Q: What does r2SCAN give for a Na–vacancy defect pair (NaCa–VCa) in fluorite calcium fluoride (remark: the host may rearrange around Na_Ca–v_Ca(0); the host may rearrange around v_Ca(0))?
A: The pair binding energy for (Na_{Ca}–V_{Ca})^{×} formed from Na_{Ca}^{×} + V_{Ca}^{×} (energy released on pairing) is 0.77 eV.

Task: estimate the r²SCAN+U result for the (010) face of rubidium manganese oxide (Rb2Mn3O4) [No. 15] (2 Rb (out of Rb2Mn2O2) termination above 2 O, Mn2O2 (out of Rb2Mn2O2) and Mn) (remark: The ionisation energy lies outside the usual range, so it may be wrong).
Answer: surface energy per unit area 0.53 J m-2

Q: What does r²SCAN+rVV10 with HSE06 band edges give for H at an interstitial site (H_{i}) in Te2SeO7 [No. 31] (remark: further charges may be stable)?
A: The (+/-) level relative to the valence band maximum is 1.95 eV and the (+/-) level's depth below the conduction band minimum is 2.60 eV.

Task: estimate the r2SCAN result for cobalt dissolved at low concentration in molybdenum aluminum carbide (Mo3Al2C) [No. 213] (remark: it replaces Al; with a chemical potential of -0.44 eV for the replaced atom).
Answer: dissolution energy from the elemental solute -0.56 eV

Q: What does HSE06 give for C on O's site next to W on Hf's site in monoclinic HfO2 [P21/c] (remark: C_O–W_Hf can rearrange into a lower defect)?
A: The pair binding energy for Fermi energy at mid-gap (energy released on pairing) is 2.93 eV and the pair binding energy for neutral pair from neutral constituents (energy released on pairing) is 3.83 eV.

Task: estimate the r²SCAN with HSE06 band edges result for an In vacancy (VIn) in Zr-Au-In compound ZrAuIn [No. 216] (defect formation energy minimized over growth conditions).
Answer: defect formation enthalpy with the Fermi energy at midgap 3.18 eV

Q: What does r²SCAN+rVV10 give for the (10-11) surface of Hg4CdTe5 [P3m1] (ending in Hg over Hg, Te, Te, Hg, Hg, Te, Te, Hg and Cd)?
A: The work function is 4.19 eV.

Q: What does r²SCAN with HSE06 band edges give for a Sr antisite on the Sn site (SrSn) in strontium stannate [No. 74] (defect formation energy minimized over growth conditions) (remark: further charges may be stable; The perfect crystal gains by a distortion that a defect or a carrier set off in another calculation, so it is probably unstable at 0 K, and these numbers are for the undistorted form)?
A: The formation energy E_f of the defect with charge 0 for a Fermi level at the top of the valence band is 4.98 eV, the formation energy E_f of the defect with charge -1 for a Fermi level at the top of the valence band is 5.54 eV and the formation energy E_f of the defect with charge -2 for a Fermi level at the top of the valence band is 6.98 eV.

Q: What does r2SCAN give for an Ag–Si defect pair (AgZn–SiZn) in zinc(II) oxide?
A: The (2+/+) level relative to the valence band maximum is -0.21 eV.

Q: What does HSE06 give for the (110) barium metasilicate surface [No. 15] (a half-occupied layer of Ba termination above O, O, Ba and Si, from the bulk band edges)?
A: The CBM depth below vacuum is 0.19 eV.

Task: estimate the r2SCAN result for the (001) surface of TmNiGe2 [Cmcm] (ending in TmNiGe2 over TmNiGe2).
Answer: surface relaxation Δz of the outer Tm atoms (relative to the slab center, outward positive) -0.21 Å, surface relaxation Δz of the outer Ni atoms (relative to the slab center, outward positive) -0.06 Å and surface relaxation Δz of the outer Ge atoms (relative to the slab center, outward positive) 0.12 Å

Task: estimate the r²SCAN+rVV10 result for MnNbTe5 [P21/m].
Answer: exfoliation energy per unit area 24.2 meV Å⁻², energy of exfoliation 74 meV atom⁻¹, Fermi-level DOS of the isolated layer 0.26 per eV per atom, single-layer band overlap 0.38 eV and monolayer WF 4.46 eV

Task: estimate the HSE06 result for substitutional Cl on the S site (ClS) in strontium magnesium sulfide (SrMg2S3) [No. 164] (site multiplicity 1, Wyckoff letter b, coordinates 0, 0, 0.5).
Answer: (+/0) level relative to the valence band maximum 3.50 eV and (+/0) level's depth below the conduction band minimum 0.03 eV

Task: estimate the HSE06 result for substitutional Ni on the Mg site (NiMg) in magnesium mercury telluride (Mg2HgTe3) [No. 9] (4a position with (x, y, z) = (0, 0.08, 0)).
Answer: (0/-) level relative to the valence band maximum 1.32 eV and (0/-) level's depth below the conduction band minimum 0.75 eV

Task: estimate the r2SCAN result for a neutral Y vacancy (VY) in yttrium nickel platinum silicide (Y2NiPt3Si4) [No. 115] (Y-rich).
Answer: defect formation energy (no ionic relaxation) 4.57 eV and change in net magnetic moment 0.0 μB

Task: estimate the r²SCAN+rVV10 result for the (001) surface of C5H9CdClN2S3 [P-1] (ending in H (out of CH2) over H (out of CH), C (out of CH), CH (out of CH2) and 2 H).
Answer: surface energy per unit area 0.15 J m-2

Task: estimate the r2SCAN result for the (0001) face of titanium niobium aluminum carbide (Ti3NbAl2C2) [No. 156] (Ti termination above C, Ti, Al and Nb).
Answer: work function 4.74 eV

Task: estimate the r²SCAN with HSE06 band edges result for substitutional F on the O site (FO) in pseudowollastonite (calcium metasilicate) [No. 15] (Wyck. 8f, x/a = 0.15, y/b = 0.15, z/c = 0.19).
Answer: photoluminescence linewidth at room temperature for recombination of a valence-band hole with the defect in charge state -1 0.94 eV

Q: What does r²SCAN with HSE06 band edges give for substitutional C on the O site (CO) in A-type yttrium(III) oxide [No. 164] (Wyckoff 1a (0, 0, 0), at the chemical potential limit that most favors the defect) (remark: further charges may be stable)?
A: The defect formation enthalpy with the Fermi energy at midgap is 2.81 eV.

Q: What does r²SCAN+rVV10 with HSE06 band edges give for a S self-interstitial (S_{i}) in ordered WSe0.5S1.5 [No. 6] (defect formation energy minimized over growth conditions)?
A: The defect formation enthalpy with the Fermi energy at midgap is 3.42 eV.

Task: estimate the r2SCAN result for dilute substitutional B on the Si site (BSi) in D8m pentatungsten trisilicide.
Answer: solution energy referenced to the solute chemical potential at saturation 0.63 eV and change in volume on solute incorporation -6.1 Å³ per solute atom

Q: What does HSE06 give for a Hf–vacancy defect pair (HfIn–VGa) in IGZO [No. 10] (chemically ordered alloy) (remark: Hf_In–v_Ga can rearrange into a lower defect)?
A: The metastable (0/-) level relative to the valence band maximum is 1.09 eV and the metastable (0/-) level's depth below the conduction band minimum is 1.89 eV.

Q: What does HSE06 give for N on O's site in Ba3Te2O9 [P63/mmc] (site 6h at 0.86 0.71 0.25)?
A: The (+/0) level relative to the valence band maximum is 1.02 eV, the (+/0) level's depth below the conduction band minimum is 3.47 eV, the (0/-) level relative to the valence band maximum is 2.19 eV and the (0/-) level's depth below the conduction band minimum is 2.30 eV.

Task: estimate the r2SCAN result for the (210) face of Mg-In-Ga compound Mg2InGa2 [No. 127] (Ga termination above Ga and Mg).
Answer: work function 3.90 eV